Computed values

When neutral Li at an interstitial site in Ga3Al5N7As (Cm) (vs. pure elements, 32 atoms/cell) is calculated with rev-vdW-DF2 (remark: doubtful: it includes the strain energy of another functional's geometry), the defect formation energy is 1.69 eV. We ran r²SCAN+rVV10 on a neutral native O interstitial in CdTiTeO6 (P312) (vs. pure elements, 27 atoms/cell) and found that its defect formation energy is 1.82 eV. When neutral O at an interstitial site in tantalum niobium tungsten selenide (TaNb2WSe8) (Pmm2) (vs. pure elements, 24 atoms/cell) is calculated with rVV10, the defect formation energy is -1.66 eV. When a neutral Mg-on-Zn antisite (site 1 of 2) in magnesium tin zinc oxide (MgSn3Zn2O6) (Cm) (vs. pure elements, 24 atoms/cell) is calculated with r²SCAN+D3(BJ), the defect formation energy is -2.33 eV. We ran DFT (r2SCAN) on a neutral As-on-Ge antisite in Y6Ge2As3Se (P-1) (36-atom cell, from the pure elements) and found that its defect formation energy is -2.10 eV. We ran PET-MAD-S 1.6 (machine-learned potential) on a neutral Hf vacancy in Hf4SnGe (P4/mcc) (24-atom cell, from the pure elements) and found that its defect formation energy is 3.03 eV. We ran DFT-PBEsol on a neutral Al-on-As antisite (site 2 of 4) in In5AlAs4Sb2 (P1) (vs. pure elements, 24 atoms/cell) and found that its defect formation energy is 2.10 eV. When a neutral Ru vacancy (site 1 of 3) in Ru5CoAl6 intermetallic (P4/mmm) (vs. pure elements, 24 atoms/cell) is calculated with DFT-PBEsol, the defect formation energy is 1.36 eV. We ran WC on a neutral Sn vacancy (6-fold site) in cobalt tin sulfide (Co3Sn2S2) (R-3m) (vs. pure elements, 28 atoms/cell) (remark: doubtful: it includes the strain energy of another functional's geometry) and found that its defect formation energy is 2.11 eV. When a neutral P-on-Al antisite in In3AlP3As (Pmm2) (vs. pure elements, 32 atoms/cell) is calculated with PET-OMat-S (machine-learned potential), the defect formation energy is 2.59 eV. We ran MS-B86bl on a neutral Sb vacancy in scandium titanium bismuth antimonide (Sc2Ti2BiSb) (I4mm) (vs. pure elements, 30 atoms/cell) (remark: doubtful: it includes the strain energy of another functional's geometry) and found that its defect formation energy is 4.16 eV. When a neutral In vacancy (site 2 of 2) in KYIn2Cl6 (R3) (30-atom cell, from the pure elements) is calculated with DFT (LDA) (remark: doubtful: it includes the strain energy of another functional's geometry), the defect formation energy is 1.21 eV.